Simulation summary

crystal, system, theory, remark, result
"free-standing HfO2 slab (parent phase: monoclinic P21/c, orientation: (001), cation layers: 6)", with 1 NH3 taken up on each face per 26 Å² cell, HSE06 on r2SCAN+rVV10 geometries, not checked against measurements; sensitive to the arrangement of H, vacuum-level difference ΔE_vac between the two sides (absolute value) 0.19 eV; IP − IP_bare (each from the bulk valence band edge and averaged over both faces) -1.37 eV
"free-standing ZrO2 slab (parent phase: monoclinic P21/c, orientation: (100), cation layers: 6)", with 1 HF taken up on each face per 28 Å² cell, HSE06 on r2SCAN+rVV10 geometries, not checked against measurements; sensitive to the arrangement of H, vacuum-level difference ΔE_vac between the two sides (absolute value) 0.00 eV; IP − IP_bare (each from the bulk valence band edge and averaged over both faces) 0.50 eV
"t-Hf0.5Zr0.5O2 (112) slab in vacuum (P42/nmc, 8 cation layers)", "indexed on a 3.6 × 3.6 × 5.2 Å cell, Hf and Zr in alternate planes, with 1 × (O replaced by NH) on each face per 37 Å² cell", PBEsol on r2SCAN+rVV10 geometries, not checked against measurements; it may have no barrier to the lower form; sensitive to the arrangement of H; only metastable, vacuum-level difference ΔE_vac between the two sides (absolute value) 0.61 eV
unsupported ultrathin film of rutile-phase TiO2 (P42/mnm) consisting of 6 cation planes parallel to (100), "2×2 cell, with 3 HCl taken up on each face per 54 Å² cell", r2SCAN on r2SCAN+rVV10 geometries, not checked against measurements; sensitive to the arrangement of H, vacuum-level difference ΔE_vac between the two sides (absolute value) 0.07 eV
"freestanding (11-20)-oriented α-Ga2O3 (corundum structure, R-3c) film 6 cation layers thick", "indexed on a 5.0 × 5.0 × 13.4 Å cell, with 2 H2O taken up on each face per 39 Å² cell", LDA on r2SCAN+rVV10 geometries, not checked against measurements; sensitive to the arrangement of H, vacuum-level difference ΔE_vac between the two sides (absolute value) 0.00 eV
free-standing wurtzite (P6_3mc) AlN(10-10) slab with 6 cation layers, "2×1 cell, with 2 H2O taken up on each face per 31 Å² cell", r2SCAN on r2SCAN+rVV10 geometries, not checked against measurements; sensitive to the arrangement of H, vacuum-level difference ΔE_vac between the two sides (absolute value) 0.00 eV
"freestanding (10-10)-oriented α-Al2O3 (corundum structure, R-3c) film 12 cation layers thick", "indexed on a 4.8 × 4.8 × 13.0 Å cell, with 2 NH3 taken up on each face per 62 Å² cell", PBEsol on r2SCAN+rVV10 geometries, not checked against measurements; sensitive to the arrangement of H, vacuum-level difference ΔE_vac between the two sides (absolute value) 0.00 eV
free-standing (01-11) film of 6 cation layers cut from hexagonal (P-3m1) La2O3, "indexed on a 3.9 × 3.9 × 6.1 Å cell, 2×1 cell, with 3 H2O taken up on each face per 55 Å² cell", PBEsol on r2SCAN+rVV10 geometries, not checked against measurements; sensitive to the arrangement of H, vacuum-level difference ΔE_vac between the two sides (absolute value) 0.00 eV